Calculated properties

With GGA-PBEsol, we obtain for neutral Va_Nb in intermetallic TiNbGa6 in P4/mmm (32-atom cell, from the pure elements) a defect formation enthalpy ΔHf of 1.78 eV.
With GGA-PBEsol, we obtain for neutral Ti_Te in Na2O6TeTi in R-3 (40-atom cell) (remark: doubtful: the moment doesn't fit the electron count, so bands are partly filled on this k-mesh) a calculated maximum bandgap in the neighbourhood of the Fermi energy of 1.603 eV and a calculated HOMO-LUMO gap of 0.000 eV.
Calculations on neutral Va_O (site 7 of 8) in GeO4Ti in Cm (36-atom cell, from the pure elements) with GGA-PBEsol yield a defect formation enthalpy ΔHf of 3.95 eV.
Calculations on the (001) face of intermetallic AuSn2 in C2/c (8.6 Å film) with HISS yield a calculated band gap Eg of 0.00 eV. In experiments on bulk AuSn2 (Pbca), the band gap is 0 eV (a metal, no gap).
With r2SCAN meta-GGA, we obtain for P-AlCTi3 an average volume per atom of 14.5 Å³ per atom.
Calculations on neutral Zr_Hf (site 2 of 6) in hafnium zirconium niobium nitride Hf6ZrNbN8 in Cm (48-atom cell) with GGA-PBEsol yield an average DOS within approximately ±0.4 eV of the Fermi level of 0.317 states/eV per atom.
With r2SCAN+rVV10+SOC, we obtain for Nb substituting for Hf (8-fold site) in Hf5Ge3 in P63/mcm (1 in 20) an average DOS within approximately ±0.4 eV of the Fermi level of 0.479 states/eV per atom.
Calculations on the (001) face of cesium aluminum telluride CsAlTe2 in C2/c (11.9 Å film) with PET-MAD-S 1.6 (machine-learned potential) yield a surface energy γ of 0.32 J m-2.